| Compound | Case | Method | Remark | Result |
|---|---|---|---|---|
| CH2CH* -> CH2C* + H* on δ-Ni2Si(100) with Ni termination, in the b < a < c setting | - | rev-vdW-DF2 | not checked against measurements | ΔrE for separately adsorbed species 0.31 eV |
| phosphosilicate glass (P/Si molar ratio 0.125, simulated as Si32P4O74) | reaction P-O + HCl → P-Cl + H-O of one molecule with one P-O bond, at one 1.58 Å bond selected for low product energy, attacked P coordinated by 4 O, leaving O by 1 P and 1 Si, P–O–Si angle 143° | r²SCAN on r²SCAN+rVV10 geometries | the same calculation in r2SCAN+rVV10 missed its lab check on reaction energies; the glass is a bond-switching model | ΔE_rxn (vs. free molecule + empty glass, negative = favourable) 0.04 eV |
| pristine Ru(0001) | reaction Hf(OtBu)4 → Hf(OtBu)3* + OtBu* (Hf(OtBu)4 = tetrakis(tert-butoxo)hafnium) at a full inhibitor layer of (dimethylamino)trimethylsilane (bound by SiMe3(NMe2) → SiC5H14N* + ½ H2; 1.9 per nm²), less one molecule per cell,, surface cell area 1.57 nm² | rev-vdW-DF2//r²SCAN+rVV10 | not checked against measurements | ΔE, separated reactants → adsorbed products 0.20 eV |
| OH-terminated amorphous Al2O3 (7.2 OH nm⁻²) | reaction acetone → acetone* (bound by its C and its O), surface cell area 1.11 nm² | HSE06-D3(BJ)//r²SCAN+rVV10 | not checked against measurements; one patch of a glass that a learned potential made; the slab has a lower form | energy change from isolated reactants to adsorbed products, surface annealed -0.81 eV |
| reaction Nb(N(CH3)2)5* + H* → Nb(N(CH3)2)4* + HN(CH3)2* on Si-terminated NbSi2(10-12) | - | r²SCAN+rVV10//rev-vdW-DF2 | this method puts whole depositions too far uphill | ΔrE for separately adsorbed species -2.06 eV |
| Mo(321)-mediated fragmentation of Al(CH3)* into Al* and CH3* | - | optB88-vdW//rev-vdW-DF2 | this method puts whole depositions too far uphill | ΔrE for separately adsorbed species -0.46 eV |
| AlBrCl(ads) → AlBr(ads) + Cl(ads) on Al3Sc(111) with mixed Al/Sc termination | - | optB88-vdW//rev-vdW-DF2 | this method puts whole depositions too far uphill | ΔrE for separately adsorbed species -0.05 eV |
| elementary step HCO* + * → CH* + O* on CoSi2(111) with Si termination | - | r²SCAN+rVV10//rev-vdW-DF2 | not checked against measurements | ΔrE for separately adsorbed species 0.28 eV |
| densified vitreous SiO2 | reaction Si-O + H2O → Si-OH + H-O of one molecule with one Si-O bond, lowest among the bonds of this kind examined | rev-vdW-DF2 on r²SCAN+rVV10 geometries | the same calculation in r2SCAN+rVV10 missed its lab check on reaction energies; the glass is a bond-switching model | ΔE_rxn (vs. free molecule + empty glass, negative = favourable) -0.58 eV |
| fragmentation of a C6 chain adsorbed on Al-terminated Al3Ti(110) into surface-bound CCCC and C2 | chain-C6: a chain of bare carbon atoms | rev-vdW-DF2 | not checked against measurements | ΔrE for separately adsorbed species 0.32 eV |
| Si(111), with one H on each top Si atom | etch step (*Si)GeH2(OH) → *SiH + GeH(OH)(g) (GeH(OH) leaving), 1.15 nm² cell | HSE06-D3(BJ)//r²SCAN+rVV10 with a CCSD(T) cluster correction | r2SCAN+rVV10 missed its lab check on desorption | reaction energy for infinitely separated products 1.44 eV; desorption energy of the gas-phase product 0.33 eV |
| formation of surface-bound cyclopentadienyl and SiCl2 from adsorbed cyclo[CH(SiCl2)CHCHCHCH] on the Si termination of tetragonal MoSi2(112) | - | RPBE//rev-vdW-DF2 | not checked against measurements; the surface itself rearranges | ΔrE for separately adsorbed species 0.27 eV |